crystal & system & functional & remark & Zn 1s XPS binding energy shift (initial-state approximation) referenced to the mean of all Zn sites in the defect-free film [eV] & initial-state chemical shift of the Zn 1s XPS binding energy from the same atom's defect-free value [eV] \\
\hline
low-density a-InGaZnO$_{4}$ model with ρ = 4.75 g·cm⁻³ & Zn atom (bonded to 4 O; 3.73 Å from the defect) at an O vacancy holding one H (charge +1; as H on metal; the missing O was bonded to 1 In, 1 Ga and 1 Zn; nearest metals Zn at 1.8 Å, Ga at 2.2 Å, In at 2.2 Å, Ga at 3.2 Å and Zn at 3.7 Å) & r²SCAN & not checked against measurements; a learned potential made the glass; without the cell's charged background, about 0.2 eV higher per unit of positive charge; with the core hole its sign may differ & 0.19 & 0.13 \\